Formula & System & Theory & Remark & Result \\
\hline
hydroxylated wurtzite ZnO(0001) surface with 5.6 OH per nm² in bridge sites & surface O atom (bonded to H and Zn, and to C of the adsorbate; donating an H bond to O; 0.6 Å above the adsorbate-free surface's top heavy atom) beside intact adsorbed acetic acid, coverage 0.92 per nm² & r²SCAN+rVV10 & the slab has an unscreened polarization field; at best metastable, as a reacted form is lower; a bond of the surface opens & bond length O-H 1.06 Å; bond length O-Zn 2.03 Å; bond length O-C (to the adsorbate) 1.45 Å; hydrogen-bond length from H to its acceptor (donated to O) 1.47 Å \\
bare, unpassivated amorphous InGaZnO4 & surface O atom (bonded to H, Ga and In; donating an H bond to O; 0.3 Å below the adsorbate-free surface's top heavy atom) beside reacted HBr (split into Br (on Zn) and H (on O)), coverage 0.86 per nm² & r²SCAN+rVV10 & one small patch, and a learned potential made the glass; other products may be lower & bond length O-H 0.98 Å; bond length O-Ga 1.90 Å; bond length O-In 2.13 Å; hydrogen-bond length from H to its acceptor (donated to O) 2.00 Å \\
hydroxylated α-Al2O3(0001) surface with 15.3 bridging OH groups per nm² & surface O atom (bonded to H and Al, and to Si of the adsorbate; donating an H bond to O; 0.3 Å above the adsorbate-free surface's top heavy atom) beside intact adsorbed SiCl2, coverage 0.73 per nm² & r²SCAN+rVV10 & - & bond length O-H 1.01 Å; bond length O-Al 1.94 Å; bond length O-Si (to the adsorbate) 1.80 Å; hydrogen-bond length from H to its acceptor (donated to O) 1.73 Å \\
amorphous SiO2 with 2.1 OSiMe3 and 2.1 OH per nm² & surface O atom (bonded to H and Si; donating an H bond to O; 3.2 Å below the surface's top heavy atom; one of 2 alike) & r²SCAN+rVV10 & one small patch, and a learned potential made the glass; the surface is metastable, as it has a lower form & bond length O-H 0.97 Å; bond length O-Si 1.60 Å; hydrogen-bond length from H to its acceptor (donated to O) 1.70 Å \\
dimerized Si(100) (2×1) with a monolayer of H, one on each dimer atom & O atom (in CH3O2; bonded to H and C) of reacted HCOOH (turned into CH3O2 (with H from the slab, on Si)), coverage 0.85 per nm² & r²SCAN+rVV10 & other products may be lower & bond length O-H 0.97 Å; bond length O-C 1.40 Å; height above the adsorbate-free surface's top heavy atom 1.6 Å \\
hydroxylated monoclinic HfO2(-111), with 2.3 terminal OH and 2.3 bridging OH per nm² & surface O atom (bonded to H and Hf, and to Mo of the adsorbate; donating an H bond to O; 0.1 Å above the adsorbate-free surface's top heavy atom) beside intact adsorbed MoF6, coverage 0.76 per nm² & r²SCAN+rVV10 & partly dissociated, with a bond stretched by over 18% & bond length O-H 0.98 Å; bond length O-Hf 2.28 Å; bond length O-Mo (to the adsorbate) 1.94 Å; hydrogen-bond length from H to its acceptor (donated to O) 1.83 Å \\
pristine Rh(111) & O atom (in CHO2; bonded to H and C) of reacted HCOOH (split into CHO2 (on Rh) and H (on Rh)), coverage 1.01 per nm² & r²SCAN+rVV10 & other products may be lower & bond length O-H 0.97 Å; bond length O-C 1.33 Å; height above the adsorbate-free surface's top heavy atom 3.0 Å \\
clean bixbyite Y2O3(111) surface & surface O atom (bonded to H and 3 Y; 0.2 Å above the adsorbate-free surface's top heavy atom) beside reacted acetic acid (split into C2H3O2 (on Y) and H (on O)), coverage 0.52 per nm² & r²SCAN+rVV10 & other products may be lower & bond length O-H 0.96 Å; shortest bond length O-Y 2.41 Å; longest bond length O-Y 2.44 Å \\